Relaxed structures from a DFT study of Be on Si's site at the Si core of the 90° Shockley partial in SiC (F-43m)

They can include metastable forms and reference structures, such as a clean host or a free molecule. Learned potentials proposed many of the starting structures, and made any amorphous part.

The defect in the dipole's cell (BeC288Si287, charge +3, net moment 1 μB), relaxed in r2SCAN:
576
Lattice="15.0888 -15.1411 0.0158 16.9147 15.1411 -0.0209 0 0 12.3218" pbc="T T T"
C 12.059 -10.417 0.01
Si 13.838 -9.779 0.009
C 8.443 -7.89 0.016
C 13.824 -7.884 0.007
C 19.144 -7.874 0.007
Si 10.238 -7.25 0.008
Si 15.608 -7.255 0.007
Si 20.911 -7.249 0.008
C 15.641 -5.364 0.005
C 20.929 -5.38 0.009
Si 22.702 -4.78 0.023
Si 6.619 -4.702 0.009
Si 12.082 -4.725 0.006
Si 17.43 -4.735 0.004
C 22.753 -2.898 0.022
C 27.853 -2.914 0.004
C 6.571 -2.783 0.004
C 12.166 -2.819 0.007
C 17.529 -2.846 0
Si 2.893 -2.21 0.001
Si 14.013 -2.208 0.005
C 2.662 -0.314 0.002
C 14.23 -0.314 0.009
Si 6.172 0.407 0.014
C 16.255 2.21 -0.002
C 27.276 2.156 0.002
Si 18.071 2.842 -0.007
Si 29.049 2.827 -0.009
Si 12.802 2.896 -0.005
Si 7.614 2.958 -0.004
C 18.146 4.732 -0.001
C 23.548 4.676 0.027
C 12.844 4.753 0.002
Si 25.352 5.32 0.003
Si 9.346 5.406 -0.005
Si 14.622 5.375 0
Si 19.948 5.351 0.003
C 9.344 7.251 -0.001
C 14.631 7.251 0.004
C 19.969 7.253 0
Si 11.108 7.863 0.02
Si 16.401 7.885 -0.003
Si 21.76 7.88 0.005
C 11.086 9.721 0.046
C 16.369 9.774 -0.007
C 21.746 9.794 -0.006
Si 12.833 10.36 0.003
Si 18.134 10.404 -0.011
Si 23.543 2.75 0.063
Si 24.525 -2.32 0.169
C 25.06 -0.498 0.604
C 26.597 -0.492 1.313
C 13.066 -12.936 1.542
Si 14.823 -12.294 1.546
C 14.746 -10.407 1.547
C 20.047 -10.375 1.543
Si 16.509 -9.768 1.547
C 11.13 -7.89 1.55
C 16.494 -7.885 1.546
C 21.782 -7.882 1.548
Si 12.928 -7.259 1.549
Si 18.264 -7.25 1.547
C 12.96 -5.353 1.549
C 18.292 -5.371 1.544
C 7.548 -5.314 1.548
Si 20.067 -4.751 1.547
Si 9.357 -4.68 1.53
Si 14.768 -4.735 1.546
C 20.145 -2.869 1.538
C 3.841 -2.82 1.547
C 14.862 -2.838 1.546
C 9.384 -2.738 1.503
Si 11.264 -2.188 1.528
Si 16.686 -2.21 1.537
C 22.166 -0.382 1.486
C 5.38 -0.285 1.545
C 11.496 -0.284 1.544
C 16.906 -0.322 1.523
Si 18.747 0.31 1.496
Si 30.186 0.312 1.504
Si 3.472 0.354 1.529
Si 13.418 0.353 1.544
Be 8.463 0.602 1.464
C 3.287 2.23 1.53
C 13.601 2.224 1.538
C 18.946 2.196 1.525
C 8.44 2.326 1.512
Si 26.272 2.721 1.549
Si 20.789 2.8 1.53
Si 5.005 2.909 1.509
Si 10.154 2.94 1.542
Si 15.408 2.853 1.536
C 15.48 4.735 1.54
C 20.841 4.704 1.54
C 26.246 4.66 1.537
C 10.217 4.788 1.537
Si 6.708 5.409 1.526
Si 11.982 5.387 1.546
Si 17.27 5.366 1.538
C 22.666 7.243 1.547
C 17.288 7.257 1.538
Si 13.749 7.877 1.546
Si 19.071 7.884 1.538
C 13.719 9.751 1.546
C 19.046 9.784 1.532
Si 15.469 10.396 1.533
Si 20.825 10.414 1.531
C 15.384 12.282 1.519
Si 17.122 12.927 1.517
C 16.918 14.821 1.506
Si 11.132 -9.811 1.551
Si 7.543 -7.251 1.557
Si 23.55 -7.283 1.553
C 23.545 -5.441 1.559
Si 25.295 -4.831 1.624
Si 21.923 -2.271 1.552
Si 26.97 -2.327 1.552
Si 5.624 -2.189 1.551
Si 22.652 5.317 1.565
C 11.989 7.245 1.556
C 25.267 -2.991 1.714
C 24.384 2.104 1.654
Si 23.918 0.231 1.866
C 29.295 -0.336 3.005
C 8.768 -0.238 3.041
Si 21.333 0.267 3.015
Si 27.408 0.264 2.958
Si 7.622 2.946 3.031
C 15.734 -12.927 3.084
Si 17.473 -12.277 3.087
C 12.056 -10.425 3.088
C 17.405 -10.402 3.087
Si 13.836 -9.784 3.086
Si 19.154 -9.756 3.086
C 8.441 -7.894 3.096
C 13.824 -7.888 3.086
C 19.137 -7.89 3.086
Si 15.608 -7.257 3.085
Si 20.898 -7.266 3.086
Si 10.234 -7.245 3.088
C 15.642 -5.367 3.083
C 20.904 -5.414 3.087
C 10.251 -5.312 3.082
Si 22.671 -4.84 3.092
Si 6.643 -4.682 3.091
Si 12.072 -4.712 3.086
Si 17.43 -4.737 3.083
C 22.675 -3.017 3.088
C 27.857 -2.9 3.099
C 12.135 -2.798 3.086
C 17.526 -2.85 3.077
C 6.628 -2.719 3.086
Si 2.883 -2.21 3.08
Si 13.996 -2.203 3.082
Si 19.32 -2.225 3.075
Si 8.512 -2.126 3.064
C 2.668 -0.309 3.069
C 14.205 -0.312 3.083
C 19.531 -0.337 3.052
Si 0.838 0.326 3.061
Si 16.066 0.326 3.068
Si 10.715 0.416 3.085
Si 5.886 0.498 3.089
C 16.257 2.209 3.071
C 21.651 2.153 3.093
C 27.251 2.161 3.061
C 5.872 2.305 3.078
C 10.983 2.263 3.076
Si 18.074 2.838 3.068
Si 29.039 2.816 3.057
Si 12.773 2.872 3.082
C 12.837 4.742 3.085
C 18.148 4.73 3.075
C 23.544 4.675 3.126
C 7.582 4.793 3.076
Si 19.951 5.349 3.079
Si 25.352 5.316 3.085
Si 9.345 5.41 3.076
Si 14.616 5.369 3.082
C 14.629 7.247 3.084
C 9.34 7.256 3.084
C 19.973 7.256 3.077
Si 11.111 7.856 3.101
Si 16.399 7.883 3.079
Si 21.767 7.885 3.083
C 11.095 9.704 3.128
C 16.367 9.772 3.074
C 21.759 9.811 3.073
Si 12.832 10.363 3.092
Si 18.131 10.402 3.07
C 18.044 12.297 3.059
Si 14.474 12.917 3.051
Si 23.532 2.751 3.183
Si 24.357 -2.345 3.266
C 23.841 -0.512 3.73
C 22.298 -0.501 4.401
C 26.741 -0.38 4.543
C 13.051 -12.939 4.618
Si 14.816 -12.299 4.623
C 14.742 -10.411 4.627
C 20.044 -10.371 4.631
Si 11.151 -9.789 4.629
Si 16.506 -9.771 4.627
C 11.14 -7.878 4.626
C 16.491 -7.888 4.626
C 21.781 -7.873 4.629
Si 7.542 -7.254 4.637
Si 12.934 -7.253 4.624
Si 18.26 -7.253 4.625
Si 23.55 -7.272 4.64
C 12.965 -5.351 4.62
C 18.287 -5.377 4.624
C 23.547 -5.423 4.645
C 7.545 -5.318 4.633
Si 20.061 -4.763 4.624
Si 9.356 -4.685 4.632
Si 14.77 -4.732 4.621
C 20.131 -2.892 4.619
C 3.829 -2.829 4.62
C 14.865 -2.838 4.615
C 9.374 -2.741 4.637
Si 21.905 -2.327 4.609
Si 26.965 -2.27 4.629
Si 5.603 -2.196 4.615
Si 11.262 -2.165 4.643
Si 16.685 -2.208 4.614
C 5.316 -0.288 4.62
C 16.897 -0.32 4.606
Si 18.722 0.314 4.594
Si 30.164 0.31 4.564
Si 3.452 0.356 4.613
Si 13.391 0.353 4.63
Si 8.408 0.535 4.608
C 3.28 2.232 4.614
C 13.614 2.226 4.617
C 18.932 2.202 4.611
C 8.449 2.334 4.625
Si 20.768 2.814 4.617
Si 26.343 2.801 4.635
Si 4.996 2.913 4.636
Si 15.413 2.851 4.614
Si 10.216 2.955 4.625
C 15.486 4.736 4.619
C 20.833 4.714 4.624
C 26.282 4.705 4.62
C 10.216 4.794 4.62
Si 22.644 5.328 4.647
Si 6.703 5.418 4.609
Si 11.991 5.391 4.63
Si 17.272 5.365 4.617
C 11.99 7.247 4.639
C 22.662 7.248 4.629
C 17.289 7.255 4.617
Si 13.753 7.876 4.626
Si 19.071 7.88 4.617
C 13.723 9.747 4.626
C 19.044 9.78 4.611
Si 15.469 10.399 4.613
Si 20.82 10.407 4.612
C 15.383 12.289 4.598
Si 17.122 12.929 4.596
C 16.914 14.823 4.574
Si 25.305 -4.819 4.683
C 25.282 -2.97 4.738
C 11.487 -0.26 4.65
C 24.559 2.139 4.739
Si 24.991 0.258 4.951
Si 21.505 0.259 6.043
Si 8.325 -2.179 6.138
Si 19.33 -2.221 6.149
C 7.805 -0.303 6.104
C 14.246 -0.312 6.146
C 19.614 -0.338 6.096
C 29.378 -0.338 6.121
Si 0.832 0.326 6.146
Si 16.068 0.326 6.142
Si 27.575 0.263 6.077
C 21.682 2.155 6.134
C 7.581 4.811 6.149
C 18.049 12.301 6.141
Si 14.481 12.909 6.14
C 15.727 -12.927 6.163
Si 17.466 -12.278 6.17
C 12.06 -10.418 6.17
C 17.404 -10.398 6.167
Si 13.839 -9.78 6.169
Si 19.151 -9.74 6.166
C 8.443 -7.892 6.177
C 13.825 -7.884 6.166
C 19.142 -7.872 6.166
Si 10.24 -7.253 6.167
Si 15.608 -7.254 6.166
Si 20.908 -7.244 6.167
C 15.641 -5.363 6.163
C 20.928 -5.376 6.169
C 10.267 -5.333 6.158
Si 22.702 -4.779 6.183
Si 6.602 -4.723 6.172
Si 12.083 -4.722 6.159
Si 17.43 -4.734 6.162
C 22.753 -2.897 6.183
C 27.855 -2.912 6.165
C 6.533 -2.818 6.168
C 12.172 -2.819 6.152
C 17.528 -2.844 6.156
Si 2.892 -2.211 6.165
Si 14.017 -2.201 6.154
C 2.678 -0.312 6.161
Si 6.06 0.381 6.189
C 16.261 2.211 6.153
C 27.276 2.156 6.163
C 5.887 2.26 6.158
C 11.072 2.364 6.165
Si 23.543 2.75 6.223
Si 18.072 2.842 6.151
Si 29.051 2.827 6.151
Si 12.829 2.915 6.164
Si 7.587 2.976 6.155
C 18.147 4.731 6.158
C 23.547 4.676 6.187
C 12.867 4.774 6.168
Si 19.947 5.348 6.163
Si 25.352 5.319 6.164
Si 9.347 5.415 6.159
Si 14.633 5.387 6.163
C 19.966 7.249 6.161
C 9.342 7.257 6.163
C 14.639 7.26 6.165
Si 11.109 7.867 6.182
Si 16.405 7.89 6.159
Si 21.755 7.873 6.166
C 11.086 9.724 6.208
C 16.371 9.778 6.154
C 21.734 9.781 6.156
Si 12.834 10.362 6.165
Si 18.134 10.406 6.151
Si 24.526 -2.32 6.329
Si 10.895 0.528 6.279
C 25.06 -0.498 6.765
Si 8.79 0.543 7.408
C 26.598 -0.491 7.473
C 9.406 -2.737 7.639
C 22.163 -0.381 7.646
C 13.067 -12.936 7.704
Si 14.823 -12.295 7.708
C 14.746 -10.407 7.708
C 20.039 -10.367 7.701
Si 11.133 -9.811 7.712
Si 16.508 -9.768 7.709
C 11.131 -7.892 7.709
C 16.494 -7.884 7.706
C 21.778 -7.871 7.707
Si 7.545 -7.25 7.719
Si 12.929 -7.259 7.707
Si 23.548 -7.277 7.715
Si 18.263 -7.248 7.707
C 12.962 -5.354 7.704
C 18.291 -5.368 7.704
C 23.544 -5.436 7.721
C 7.552 -5.31 7.708
Si 9.367 -4.683 7.681
Si 14.769 -4.732 7.703
Si 20.066 -4.748 7.707
C 20.143 -2.866 7.699
C 3.836 -2.823 7.713
C 14.866 -2.836 7.7
Si 21.922 -2.27 7.712
Si 26.971 -2.326 7.713
Si 5.613 -2.175 7.725
Si 11.323 -2.168 7.684
Si 16.688 -2.206 7.694
C 11.708 -0.299 7.73
C 16.912 -0.318 7.676
Si 13.479 0.337 7.706
Si 18.749 0.311 7.653
Si 30.191 0.313 7.665
Si 3.477 0.351 7.715
C 3.274 2.229 7.693
C 13.637 2.222 7.701
C 18.949 2.198 7.685
C 8.455 2.345 7.66
Si 26.272 2.721 7.71
Si 20.79 2.801 7.691
Si 4.985 2.916 7.68
Si 15.424 2.855 7.698
Si 10.208 2.979 7.693
C 15.492 4.738 7.701
C 20.842 4.705 7.701
C 26.246 4.66 7.698
C 10.222 4.813 7.705
Si 22.653 5.318 7.726
Si 6.697 5.425 7.685
Si 11.996 5.399 7.706
Si 17.275 5.369 7.699
C 22.667 7.244 7.708
C 11.993 7.254 7.718
C 17.292 7.259 7.7
Si 13.754 7.883 7.707
Si 19.073 7.885 7.699
C 13.721 9.756 7.708
C 19.046 9.784 7.694
Si 15.471 10.399 7.695
Si 20.824 10.414 7.694
C 15.386 12.285 7.681
Si 17.125 12.929 7.68
C 16.927 14.823 7.669
Si 25.295 -4.829 7.786
C 5.337 -0.274 7.753
C 24.383 2.105 7.815
C 25.267 -2.989 7.875
Si 23.917 0.232 8.026
C 9.035 -0.263 9.102
Si 27.409 0.265 9.119
C 15.732 -12.927 9.248
C 12.056 -10.424 9.249
C 17.404 -10.401 9.25
Si 13.836 -9.783 9.248
Si 19.151 -9.752 9.249
C 13.824 -7.887 9.247
C 19.136 -7.886 9.248
Si 15.608 -7.256 9.247
Si 20.896 -7.262 9.248
Si 10.237 -7.245 9.247
C 15.641 -5.364 9.245
C 20.903 -5.411 9.248
C 10.257 -5.312 9.238
Si 12.08 -4.718 9.244
Si 17.429 -4.735 9.244
C 22.674 -3.015 9.249
C 12.159 -2.811 9.247
C 17.524 -2.847 9.239
C 6.656 -2.686 9.247
Si 2.884 -2.207 9.247
Si 14.019 -2.201 9.244
Si 19.319 -2.223 9.237
Si 8.58 -2.13 9.209
C 2.667 -0.308 9.249
C 19.529 -0.335 9.215
C 29.297 -0.335 9.165
Si 0.841 0.326 9.231
Si 16.096 0.326 9.236
Si 21.332 0.268 9.177
Si 10.862 0.373 9.229
C 11.009 2.249 9.223
C 16.272 2.211 9.237
C 27.251 2.162 9.222
C 5.85 2.335 9.23
Si 18.082 2.841 9.232
Si 29.039 2.817 9.219
Si 12.793 2.871 9.231
Si 7.589 2.976 9.195
C 12.845 4.742 9.243
C 18.154 4.734 9.237
C 7.581 4.814 9.218
Si 25.352 5.317 9.246
Si 9.344 5.422 9.238
Si 14.622 5.371 9.24
Si 19.955 5.353 9.241
C 14.632 7.249 9.244
C 9.34 7.264 9.246
C 19.977 7.261 9.239
Si 16.401 7.885 9.239
Si 21.772 7.892 9.244
C 16.368 9.773 9.235
C 21.768 9.821 9.234
Si 18.132 10.404 9.232
C 18.045 12.297 9.223
Si 14.475 12.918 9.213
Si 17.471 -12.278 9.253
C 8.443 -7.892 9.257
Si 22.67 -4.838 9.254
Si 6.656 -4.666 9.251
C 27.857 -2.899 9.26
C 14.274 -0.312 9.253
Si 5.976 0.508 9.307
C 21.651 2.154 9.255
Si 23.532 2.752 9.345
C 23.545 4.676 9.288
Si 11.112 7.86 9.263
C 11.095 9.707 9.29
Si 12.833 10.364 9.253
Si 24.357 -2.343 9.427
C 23.84 -0.512 9.891
C 22.297 -0.501 10.563
Si 8.271 0.55 10.562
C 26.741 -0.38 10.704
Si 30.162 0.31 10.726
C 8.431 2.354 10.732
Si 10.187 2.937 10.745
C 16.909 14.823 10.737
C 13.051 -12.939 10.781
Si 14.815 -12.298 10.785
C 14.742 -10.41 10.789
C 20.043 -10.365 10.794
Si 11.151 -9.787 10.791
Si 16.506 -9.77 10.789
C 11.14 -7.876 10.788
C 16.491 -7.887 10.788
C 21.781 -7.872 10.788
Si 12.934 -7.253 10.787
Si 18.26 -7.253 10.788
Si 23.55 -7.27 10.802
Si 7.545 -7.248 10.798
C 12.966 -5.351 10.785
C 18.286 -5.376 10.786
C 23.547 -5.421 10.806
C 7.555 -5.309 10.793
Si 20.06 -4.763 10.786
Si 25.305 -4.818 10.844
Si 9.366 -4.682 10.79
Si 14.771 -4.733 10.786
C 20.13 -2.891 10.781
C 3.841 -2.823 10.781
C 14.868 -2.838 10.786
C 9.409 -2.744 10.792
Si 21.904 -2.326 10.771
Si 26.965 -2.27 10.79
Si 5.619 -2.172 10.785
Si 11.291 -2.191 10.797
Si 16.688 -2.207 10.782
C 5.307 -0.28 10.833
C 11.567 -0.29 10.801
C 16.907 -0.319 10.782
Si 13.456 0.35 10.784
Si 18.728 0.315 10.763
Si 3.47 0.351 10.794
C 3.283 2.231 10.779
C 13.616 2.224 10.78
C 18.935 2.203 10.777
Si 20.77 2.816 10.78
Si 26.343 2.802 10.796
Si 4.998 2.919 10.79
Si 15.419 2.854 10.775
C 15.486 4.736 10.781
C 20.835 4.717 10.786
C 26.282 4.706 10.781
C 10.214 4.781 10.772
Si 22.646 5.331 10.809
Si 6.704 5.418 10.77
Si 11.984 5.385 10.783
Si 17.274 5.366 10.778
C 11.989 7.242 10.799
C 17.291 7.257 10.779
C 22.665 7.253 10.79
Si 13.751 7.873 10.785
Si 19.074 7.884 10.779
C 13.722 9.745 10.786
C 19.049 9.783 10.772
Si 15.468 10.397 10.774
Si 20.828 10.415 10.772
C 15.382 12.287 10.759
Si 17.121 12.929 10.758
C 25.282 -2.969 10.899
C 24.559 2.139 10.9
Si 24.99 0.258 11.111
C 8.113 -0.24 12.217
Si 21.506 0.259 12.207
Si 27.573 0.263 12.238
C 15.729 -12.927 12.326
Si 17.47 -12.277 12.328
C 17.406 -10.398 12.33
Si 19.155 -9.742 12.329
C 10.264 -5.328 12.325
Si 19.331 -2.221 12.313
Si 8.381 -2.127 12.295
C 19.617 -0.339 12.262
C 29.374 -0.339 12.282
Si 0.825 0.326 12.308
Si 16.068 0.325 12.317
Si 10.966 0.5 12.316
C 21.684 2.155 12.296
C 5.904 2.266 12.31
C 11.002 2.305 12.309
C 7.585 4.804 12.302
C 18.049 12.299 12.301
Si 14.479 12.908 12.3
